Simulation summary

DFT-r2SCAN run on AuAg2SiSe4 (100) surface (No. 121), film thickness 14.4 Å finished: density of states within about 0.2 eV of the Fermi level = 0.503 states/eV per atom
DFT (LDA) run on Sc6SiSe3S2 (010) surface (No. 12), film thickness 16.8 Å finished: density of states within about 0.2 eV of the Fermi level = 0.572 states/eV per atom
DFT-PBEsol run on LiCeCu2P2, (11-20) surface slab, approximately 8 Å thick, with La on the outermost Ce sites finished: density of states within about 0.2 eV of the Fermi level = 0.771 states/eV per atom, spin polarisation near the Fermi level = 68.75 %, largest spin moment on one atom = 0.597 μB
HISS run on FeRhPdZn (No. 216) finished: density of states within about 0.2 eV of the Fermi level = 0.374 states/eV per atom, spin polarisation near the Fermi level = -26.16 %, largest spin moment on one atom = 3.785 μB
r2SCAN+D3(BJ) run on MgYPdAg (110) surface (No. 216), film thickness 21.6 Å finished: density of states within about 0.2 eV of the Fermi level = 0.636 states/eV per atom
DFT (LDA) run on YAl, (001) film, about 11 Å thick, with Si for the outermost Al finished: density of states within about 0.2 eV of the Fermi level = 0.896 states/eV per atom
DFT-r2SCAN run on PtBi2Se (11-20) surface (No. 166), film thickness 4.0 Å finished: density of states within about 0.2 eV of the Fermi level = 0.239 states/eV per atom
DFT (LDA) run on Mg2YAu (001) surface (No. 63), film thickness 12.0 Å finished: density of states within about 0.2 eV of the Fermi level = 0.708 states/eV per atom
DFT-PBEsol run on Au3GaSn (010) surface (No. 11), film thickness 6.3 Å (remark: doubtful) finished: density of states within about 0.2 eV of the Fermi level = 0.368 states/eV per atom
HSE12+SOC run on Sc3GeS2 (P-3m1), (11-20) surface, 7.4 Å film finished: density of states within about 0.2 eV of the Fermi level = 0.324 states/eV per atom
DFT-HSE06 run on TiNb4C4 (001) surface (No. 87), film thickness 6.7 Å (remark: doubtful) finished: density of states within about 0.2 eV of the Fermi level = 0.274 states/eV per atom
r2SCAN+rVV10 run on Sc2AsTe (R-3m), (10-10) surface, 11.3 Å film finished: density of states within about 0.2 eV of the Fermi level = 0.559 states/eV per atom